| compound | symmetry | system | expt. | functional | remark | computed band gap [eV] |
|---|---|---|---|---|---|---|
| Al2AsGaInP2Sb | No. 6 | strained +2.25% in shear between [001] and [010] | - | GGA-PBEsol | - | 0.22 |
| B1 OZn | - | - | OZn (phase not stated): band gap = 3.2 eV (probably optical gap) | GW (G₀W₀@PBE) | - | 1.97 |
| AsIn2P | No. 156 | ordered P3m1 structure with 33% unlike-atom pairs | - | HSE06 | - | 0.87 |
| InP2Tl | No. 160 | - | - | PBE+D3 | - | 0.00 |
| BrGaS | - | freestanding sheet | - | GGA-PBE | - | 1.48 |
| MoSe2 | - | freestanding sheet, keeping the MoS2 lattice | - | HSE06 | - | 1.94 |
| Cd4HgSe5 | P3m1 | on the lattice of Cd4HgS5 | - | GGA-PBEsol | doubtful: the gap is so narrow that the bands may be crossed or inverted | 0.14 |
| CeS6Sr2W | No. 123 | at a pressure of 2 GPa | - | rSCAN | - | 0.00 |
| NaBiTeSe | P3m1 | P3m1 order with 50% unlike pairs | - | HSE06@PBE | - | 1.02 |
| Ga2Pd2Sr | No. 139 | - | - | r²SCAN | - | 0.00 |
| F4PbPd | No. 140 | - | - | r2SCAN0 | - | 4.17 |
| Mg2Co | P6222 | - | - | WC | - | 0.00 |